Formula; Symmetry; Method; Remark; Result
film of orthorhombic Co2Si(100) on hexagonal CdS(11-20); -; r2SCAN+rVV10; -; "shortest distance across 2.17 Å; interface dipole -0.499 eV"
P-3m1 PdTe2(0001) on Pnma MoO3(100); -; r2SCAN+rVV10; -; "shortest distance across 3.12 Å; interface dipole -1.77 eV"
monolayer TiS3 on Mg(0001); -; r2SCAN+rVV10 with HSE06 band edges; "the sheet didn't stay whole; this method failed a lab check: a barrier's change between two contacts, against spectra"; "electron barrier -0.0699 eV; hole barrier 1.19 eV"
film of delafossite PtCoO2(0001) on trigonal MgO2H2(0001), coincidence cell 2; -; r2SCAN+rVV10; -; "shortest distance across 1.84 Å; interface dipole 3.38 eV"
film of cubic NaCl(110) on rhombohedral RbPrSe2(10-14), coincidence cell 3; -; r2SCAN+rVV10; -; "work of separation 0.348 J/m²; shortest distance across 2.94 Å; interface dipole -0.199 eV"
film of orthorhombic Cu2CdGeS4(110) on orthorhombic RuAs2(010); -; r2SCAN+rVV10; -; "work of separation 0.763 J/m²; shortest distance across 2.36 Å; interface dipole -0.288 eV"
cubic InAs(110)/tetragonal Bi2O2Se(103) interface; -; r2SCAN+rVV10 with HSE06 band edges; -; "valence offset (film less substrate) 0.718 eV; conduction offset (film less substrate) 0.0607 eV"
MnFe3Co2Rh2; No. 224; r²SCAN; -; volume 12.7 Å³/atom
film of cubic TiIr3(111) on hexagonal ZrB2(0001); -; r2SCAN+rVV10; -; "work of separation 5.87 J/m²; shortest distance across 2.22 Å; contact potential -1.10 eV"
P42/mnm ZnF2(110) on P-3m1 SrMg2As2(0001); -; r2SCAN+rVV10 with HSE06 band edges; -; "valence offset (film less substrate) -5.17 eV; conduction offset (film less substrate) -0.876 eV"
film of rutile IrO2(110) on cubic NaF(100); -; r2SCAN+rVV10; this method failed a lab check: work of separation; work of separation 1.06 J/m²
film of α-W(110) on tetragonal YPO4(100), coincidence cell 2; -; r2SCAN+rVV10; -; "shortest distance across 2.11 Å; interface dipole 0.843 eV"
ErAs deposited on InAs(110); -; r2SCAN with HSE06 band edges; "this method failed a lab check: a barrier's change between two contacts on one III–V crystal; this method failed a lab check: a barrier's change between two nitrides or other such compounds on Si or Ge; 4f levels left out"; "electron barrier -0.255 eV; hole barrier 0.504 eV"
CsK3Ge9; No. 107; HSE; -; computed least direct gap 1.66 eV
WNiP; P-62m; GGA-PBEsol; -; "shear modulus 99 GPa; Young's modulus 265 GPa"
Pm-3m TbZn(110) on R-3c Al2O3(01-12); -; r2SCAN+rVV10; this method failed a lab check: work of separation; work of separation 1.45 J/m²
cubic PbSe(100)/trigonal Te(10-10) interface, coincidence cell 2; -; r2SCAN+rVV10 with HSE06 band edges; -; "valence offset (film less substrate) 0.00209 eV; conduction offset (film less substrate) -0.0990 eV"
Rh(111) on ZnO(11−20) (wurtzite structure); -; r2SCAN+rVV10; this method failed a lab check: a work of adhesion's change between two substrates; "work of separation 1.73 J/m²; work of adhesion (at most twice the metal's surface energy) 1.73 J/m²; contact angle 111 degrees"
film of cubic LiI(100) on orthorhombic MgB4(001), coincidence cell 2; -; r2SCAN+rVV10; -; "shortest distance across 2.42 Å; interface dipole -0.258 eV"
film of hexagonal Zr(0001) on B2 YAg(111); -; r2SCAN+rVV10; -; "work of separation 2.50 J/m²; shortest distance across 2.76 Å; contact potential 0.883 eV"
film of cubic BaS(100) on pyrite-type RuTe2(100); -; r2SCAN+rVV10; -; "work of separation 0.400 J/m²; shortest distance across 3.48 Å; interface dipole -0.704 eV"
cubic InSb(111)A/rhombohedral Al2O3(0001) interface; -; r2SCAN+rVV10 with HSE06 band edges; -; "valence offset (film less substrate) 2.78 eV; conduction offset (film less substrate) -5.33 eV"
tetragonal Sr2TiO4(001)/tetragonal SnO(001) interface; -; r2SCAN+rVV10 with HSE06 band edges; -; "valence offset (film less substrate) -0.577 eV; conduction offset (film less substrate) 2.72 eV"
α-Al(111)/tetragonal ZnF2(101) Schottky contact; -; r2SCAN+rVV10 with HSE06 band edges; this method failed a lab check: a barrier's change between two metals on one substrate; "electron barrier 1.32 eV; hole barrier 4.83 eV"